Simulation summary

Compound  Symmetry  Case  Functional  Result
CaO  No. 225  under (001)[110] shear, all other stress components relaxed  r2SCAN meta-GGA  change in volume when sheared to 1.4% strain 0.0 %; change in volume when sheared to 3.5% strain 0.0 %; change in volume when sheared to 7% strain -0.1 %; change in volume when sheared to 10.5% strain -0.3 %; change in volume when sheared to 14% strain -0.5 %; change in volume when sheared to 17.5% strain -0.7 %
CdSe  F-43m  in tension along [110], other stresses relaxed  r2SCAN meta-GGA  volumetric strain at a tensile strain of 1% 0.3 %; volumetric strain at a tensile strain of 2.5% 0.6 %; volumetric strain at a tensile strain of 5% 1.1 %; volumetric strain at a tensile strain of 7.5% 1.3 %; volumetric strain at a tensile strain of 10% 1.3 %; volumetric strain at a tensile strain of 12.5% 1.0 %
AsIn  No. 216  uniaxial deformation normal to the (100) planes, Poisson effect suppressed  r2SCAN meta-GGA  volumetric strain at a tensile strain of 1.2% 1.2 %; volumetric strain at a tensile strain of 3% 3.0 %; volumetric strain at a tensile strain of 6% 6.0 %; volumetric strain at a tensile strain of 9% 9.0 %; volumetric strain at a tensile strain of 12% 12.0 %; volumetric strain at a tensile strain of 15% 15.0 %
NZr  No. 225  relaxed (110)[1-10] shear, constant hydrostatic P = 8 GPa, stress and strain measured from the pressurized state  r2SCAN meta-GGA  change in volume when sheared to 1.4% strain 0.0 %; change in volume when sheared to 3.5% strain 0.2 %; change in volume when sheared to 7% strain 0.8 %; change in volume when sheared to 10.5% strain 1.7 %
BaO3Sn  No. 221  cubic perovskite, uniaxial tensile stress along [111], all other stress components zero  r2SCAN meta-GGA  volumetric strain at a tensile strain of 1% 0.5 %; volumetric strain at a tensile strain of 2.5% 1.4 %; volumetric strain at a tensile strain of 5% 2.8 %; volumetric strain at a tensile strain of 7.5% 4.3 %; volumetric strain at a tensile strain of 10% 5.8 %
Ge  No. 227  periodically ordered alloy containing 1 Ga_Ge per 16 Ge lattice sites, Ge15Ga (F-43m), uncharged cell, pure shear stress on (111) along [11-2], other stresses zero  r2SCAN meta-GGA  change in volume when sheared to 1.4% strain 0.0 %; change in volume when sheared to 3.5% strain 0.0 %; change in volume when sheared to 7% strain 0.0 %; change in volume when sheared to 10.5% strain -0.1 %; change in volume when sheared to 14% strain -0.2 %; change in volume when sheared to 17.5% strain -0.4 %